DFT results

We ran r2SCAN+rVV10 on a neutral S antisite on the Se site (S_Se) (site 5 of 5) in TaSn2SSe5 (No. 156) (36-atom cell, from the pure elements) and found that its E_f is -0.37 eV. When a neutral native Ge interstitial (Ge_i) in ordered Sn0.5Ge0.5Se2 (No. 7) (36-atom cell, from the pure elements) is calculated with PET-MAD-S 1.6 (machine-learned potential), the E_f is 1.51 eV. We ran GGA-PBEsol on a neutral Cu monovacancy (V_Cu) in Ag2CuSn (No. 123) (32-atom cell, from the pure elements) and found that its E_f is 0.14 eV. We ran r²SCAN on neptunium monoxide (No. 225) and found that its magnetic moment per atom is 1.85 μ_B/atom. We ran MS1 on a (001) slab of indium dibromide (No. 52) (5.2 Å film) and found that its VBM depth below vacuum is 6.72 eV. We ran GGA-PBEsol on a (100) slab of potassium difluoroiodate (No. 29) (12.4 Å film) and found that its EA is 2.37 eV. We ran r²SCAN on a neutral Al antisite on the Cr site (Al_Cr) in CrFe2Al (No. 123) (32-atom cell) (remark: doubtful: the cells may be in different spin or electronic states, so their differences needn't come from the stated change) and found that its near-Fermi-level density of states (DOS, window half-width ≈ 0.4 eV) is 0.638 states/eV per atom, its spin polarization P close to the Fermi level is 51.75 %, its net spin magnetic moment per cell is 6.041 Bohr magnetons and its maximum spin magnetic moment on a single atom is 0.982 Bohr magnetons. We ran HSE on Zr6In2N (No. 225) (remark: doubtful: it includes the strain energy of another functional's geometry) and found that its enthalpy of formation is -0.61 eV/atom. When a neutral Ge-on-Si antisite (site 5 of 7) in GeSi7C7Sn (Cm) (48-atom cell) is calculated with DFT-LDA, the near-Fermi-level density of states (DOS, window half-width ≈ 0.4 eV) is 0.079 states/eV per atom. When a (100) slab of MgLaSn (No. 129) (9.2 Å film) is calculated with MACE-MPA-0 (machine-learned potential), the E_surf is 0.80 J m-2. We ran PET-MAD-S 1.6 (machine-learned potential) on Sc2BiTe (No. 12) and found that its volume per atom is 26.3 Å3/atom. When GaAl2As3 (No. 36) is calculated with MACE-MPA-0 (machine-learned potential), the elastic Debye temperature θD is 333.1 K. We ran GGA-PBEsol on Ga substituting for P (Ga_P) in Mg2PN3 (No. 36) (1 in 6) (remark: doubtful: the moment doesn't fit the electron count, so bands are partly filled on this k-mesh) and found that its net spin magnetic moment per cell is 1.432 Bohr magnetons and its maximum spin magnetic moment on a single atom is 0.212 Bohr magnetons. We ran PET-OMat-S (machine-learned potential) on Sb substituting for Zn (Sb_Zn) in Sr-hardystonite (strontium zinc silicate) (1 in 4) and found that its ΔE_sub is 3.33 eV. When a (010) slab of CoPt2Ni3 (No. 8) (6.6 Å film) is calculated with HSE (remark: doubtful), the spin polarization P close to the Fermi level is -10.71 %. When Ga substituting for Ge (Ga_Ge) in Sc2V2Ge2N (No. 139) (1 in 10) is calculated with HSE (remark: doubtful: the cells may differ in a second way, such as a distortion that only some of them made, so their differences needn't come from the stated change), the near-Fermi-level density of states (DOS, window half-width ≈ 0.4 eV) is 0.525 states/eV per atom.